Computed values

Crystal; Space group; Functional; Result
denningite-type MnTe2O5; -; r²SCAN+U; "maximum spin moment within an atomic sphere 4.38 Bohr magnetons; min E(other magnetic orders) − min E(altermagnetic orders) -2.2 meV per magnetic atom"
Pa4CmO10; #166; DFT (r2SCAN); maximum spin moment within an atomic sphere 6.46 Bohr magnetons
LiTlMn2Br6 (lithium thallium manganese bromide); #15; r²SCAN+U+rVV10; "maximum spin moment within an atomic sphere 4.41 Bohr magnetons; average spin splitting in the highest 1 eV of occupied states 0.035 eV; average spin splitting in the lowest 1 eV of unoccupied states 0.024 eV; min E(other magnetic orders) − min E(altermagnetic orders) -0.1 meV per magnetic atom"
perovskite VMnO3; -; r²SCAN+U; "maximum spin moment within an atomic sphere 4.14 Bohr magnetons; average spin splitting in the highest 1 eV of occupied states 0.012 eV; average spin splitting in the lowest 1 eV of unoccupied states 0.007 eV; min E(other magnetic orders) − min E(altermagnetic orders) 2.4 meV per magnetic atom"
Mg3CrRh4 intermetallic; #123; DFT (r2SCAN); maximum spin moment within an atomic sphere 2.67 Bohr magnetons
Zn2AlCr3Se8; R-3m; DFT (r2SCAN); maximum spin moment within an atomic sphere 2.91 Bohr magnetons
RbUTiO5 (rubidium uranium titanium oxide); #15; r²SCAN+U; "maximum spin moment within an atomic sphere 0.90 Bohr magnetons; average spin splitting in the highest 1 eV of occupied states 0.004 eV; average spin splitting in the lowest 1 eV of unoccupied states 0.027 eV"
CmSi2; #141; DFT (r2SCAN); maximum spin moment within an atomic sphere 6.79 Bohr magnetons
C14H8Cu2N14; #14; r²SCAN+rVV10; "maximum spin moment within an atomic sphere 0.70 Bohr magnetons; min E(other magnetic orders) − min E(altermagnetic orders) -2.7 meV per magnetic atom"
Y6Fe2Al; Immm; DFT (r2SCAN); maximum spin moment within an atomic sphere 2.39 Bohr magnetons
Ti2Bi intermetallic; #139; DFT (r2SCAN); maximum spin moment within an atomic sphere 1.38 Bohr magnetons
CoInGa2O6 (cobalt indium gallium oxide); #15; r²SCAN+U; maximum spin moment within an atomic sphere 3.01 Bohr magnetons
RhIrO4 (rhodium iridium oxide); #65; DFT (r2SCAN); maximum spin moment within an atomic sphere 0.18 Bohr magnetons
V2RhPd3 intermetallic; #25; DFT (r2SCAN); maximum spin moment within an atomic sphere 1.45 Bohr magnetons
Bi2FeTiO6 (bismuth iron titanium oxide); #6; r²SCAN+U; maximum spin moment within an atomic sphere 3.27 Bohr magnetons
Sc4Co2Sn5 intermetallic; #10; DFT (r2SCAN); maximum spin moment within an atomic sphere 1.05 Bohr magnetons
Y10Sb3Te3; #189; r²SCAN+rVV10; maximum spin moment within an atomic sphere 0.19 Bohr magnetons
Tl2PuTe3 (thallium plutonium telluride); #12; r²SCAN+rVV10; maximum spin moment within an atomic sphere 4.68 Bohr magnetons
Ti2O6P; #12; r²SCAN+U; maximum spin moment within an atomic sphere 0.61 Bohr magnetons
UAuGe (uranium gold germanide); #194; DFT (r2SCAN); "maximum spin moment within an atomic sphere 2.56 Bohr magnetons; min E(other magnetic orders) − min E(altermagnetic orders) -99 meV per magnetic atom"
MnNiSb4 (manganese nickel antimonide); #10; DFT (r2SCAN); maximum spin moment within an atomic sphere 3.47 Bohr magnetons
V3Rh5 intermetallic; #65; DFT (r2SCAN); maximum spin moment within an atomic sphere 0.84 Bohr magnetons
Rb2Os3TaO12 (rubidium osmium tantalum oxide); #166; DFT (r2SCAN); maximum spin moment within an atomic sphere 0.88 Bohr magnetons
AgNiCoF6 (silver nickel cobalt fluoride); #15; r²SCAN+U; maximum spin moment within an atomic sphere 3.09 Bohr magnetons